{"compound": "Mo2AsS2", "space_group": "P-1, #2", "system": "neutral vacancy on the As sublattice (V_{As}), 30-atom cell, from the pure elements", "method": "PET-OMAD-S (machine-learned potential)", "formation energy E_f [eV]": 2.3}
{"compound": "Ca5Mg", "space_group": "P-62m, #189", "system": "neutral vacancy on the Mg sublattice (V_{Mg}), 36-atom cell, Ca-rich", "method": "DFT-HSE06", "remark": "doubtful: it includes the strain energy of another functional's geometry", "formation energy E_f [eV]": 1.4}
{"compound": "Mg2FeRh4Ge", "space_group": "P4/mmm", "system": "neutral Rh-on-Mg antisite (site 2 of 2), 32-atom cell, from the pure elements", "method": "DFT-r2SCAN", "formation energy E_f [eV]": 2.0}
{"compound": "Ta2IrAl3", "space_group": "P63/mmc, #194", "system": "neutral Ir antisite on the Ta site (Ir_{Ta}), 36-atom cell, from the pure elements", "method": "PET-OMAD-S (machine-learned potential)", "formation energy E_f [eV]": 0.2}
{"compound": "InBi4Se7", "space_group": "P-3m1, #164", "system": "neutral In interstitial (In_{i}), 36-atom cell, from the pure elements", "method": "HSE06+D3(BJ)", "remark": "doubtful: it includes the strain energy of another functional's geometry", "formation energy E_f [eV]": 0.2}
{"compound": "ordered In0.4Al0.6As0.6Sb0.4", "space_group": "Imm2, #44", "system": "neutral Sb antisite on the Al site (Sb_{Al}) (site 3 of 3), 50-atom cell, from the pure elements", "method": "AM05", "remark": "doubtful: it includes the strain energy of another functional's geometry", "formation energy E_f [eV]": 1.9}
{"compound": "Ba2Pt3Ga", "space_group": "Pmm2, #25", "system": "neutral vacancy on the Pt sublattice (V_{Pt}) (next to 3 Pt), 24-atom cell, from the pure elements", "method": "DFT-PBEsol", "formation energy E_f [eV]": 0.9}
{"compound": "TiRhCu", "space_group": "I4mm, #107", "system": "neutral O in an interstitial position (O_{i}), 27-atom cell, from the pure elements", "method": "MACE-MPA-0 (machine-learned potential)", "formation energy E_f [eV]": -1.6}
{"compound": "Ti2WIn", "space_group": "P4/mmm", "system": "neutral W vacancy, 32-atom cell, from the pure elements", "method": "DFT-r2SCAN", "formation energy E_f [eV]": 2.2}
{"compound": "Co3Cu3Al8", "space_group": "P-1, #2", "system": "neutral vacancy on the Cu sublattice (V_{Cu}) (10-fold site), 28-atom cell, from the pure elements", "method": "DFT-PBEsol", "remark": "doubtful: it relaxed to a cell whose proportions differ from the given one's by over 8%", "formation energy E_f [eV]": 1.0}
{"compound": "V2CS2", "space_group": "P-3m1", "system": "neutral S-on-C antisite, 35-atom cell, from the pure elements", "method": "rVV10", "formation energy E_f [eV]": 0.5}
{"compound": "In2Al4P5Sb", "space_group": "P3m1, #156", "system": "neutral In interstitial (In_{i}), 36-atom cell, from the pure elements", "method": "DFT-PBEsol", "formation energy E_f [eV]": 3.0}